When ordered Hf₀.₅Ti₀.₅As₀.₅P₀.₅ [P-3m1] is calculated with GGA-PBEsol, the mean density of states in a window of roughly ±0.4 eV centred on E_F is 0.321 states/eV per atom.
When a (11-20) film of Rb3HCl2 (about 9 Å thick ({110} on the underlying cubic axes), with Tl for the outermost Rb) is calculated with HSE, the computed band gap E_g is 3.72 eV.
We ran HSE on TiV₃In₂C₂ [P3m1] and found that its mean density of states in a window of roughly ±0.4 eV centred on E_F is 0.425 states/eV per atom.
We ran r2SCAN+SOC on a substitutional Hf impurity (site 1 of 2) in 4H hexagonal metallic silver (site fraction 1/36) and found that its mean density of states in a window of roughly ±0.4 eV centred on E_F is 0.302 states/eV per atom.
When the (100) surface of BaCu2P2 [P4/nmm] (4.2 Å film) is calculated with HSE, the mean density of states in a window of roughly ±0.2 eV centred on E_F is 0.304 states/eV per atom.
We ran r2SCAN+SOC on the Ag₂SbS₃ (1 0 0) surface [Imm2] (9.2 Å thick layer) (remark: doubtful: the cells may differ in a second way, such as a distortion that only some of them made, so their differences needn't come from the stated change) and found that its surface energy is 0.18 J/m2.
We ran r²SCAN on a neutral Pd-on-Au antisite defect in LaPdAuSn₂ [P-1] (supercell size: 30 atoms) and found that its mean density of states in a window of roughly ±0.4 eV centred on E_F is 0.430 states/eV per atom.
When the LiTiTe₂ (10-10) surface [P-3m1] (10.1 Å thick layer) is calculated with BEEF-vdW (remark: doubtful: it includes the strain energy of another functional's geometry), the surface energy is 0.42 J/m2.
When Sr₅CaO₆ [C2/m] is calculated with MACE-MPA-0 (machine-learned potential), the volume per atom is 17.0 Å3/atom.
When the Y₄AlCl₅ (0 1 0) surface [C2/m] (5.6 Å thick layer) is calculated with AM05 (remark: doubtful: it includes the strain energy of another functional's geometry), the surface energy is 0.71 J/m2.
When a neutral vacant Te site in a sheet of InSiTe₃ (30-atom cell, μ_i = μ_i(pure element)) is calculated with SCAN+rVV10 (remark: doubtful: it includes the strain energy of another functional's geometry), the formation enthalpy is 1.46 eV.
When a substitutional P impurity at the O site (site 1 of 4) in BaH₂Cu₃V₂O₁₀ [C2/m] (site fraction 1/20) is calculated with GAM (remark: not the ground state; doubtful: the moment doesn't fit the electron count, so bands are partly filled on this k-mesh), the net spin magnetisation per cell is 2.097 Bohr magnetons and the largest single-site spin moment (m_max) is 0.468 Bohr magnetons.
When the LiCdInSe₃ (0 1 0) surface [Cm] (4.2 Å thick layer) is calculated with HSE, the computed band gap E_g is 3.13 eV.
When As substituting for Si in Co3Si [P63/mmc] (1 in 6) is calculated with HSE, the mean density of states in a window of roughly ±0.4 eV centred on E_F is 0.521 states/eV per atom.
When the (001) surface of CsAuSe3 [C2/c] (10.6 Å film) is calculated with r²SCAN, the surface energy is 0.12 J/m2.
We ran HSE on a substitutional In impurity at the Rh site in Sr₃RhN₃ [P6₃/m] (site fraction 1/4) and found that its mean density of states in a window of roughly ±0.4 eV centred on E_F is 0.147 states/eV per atom.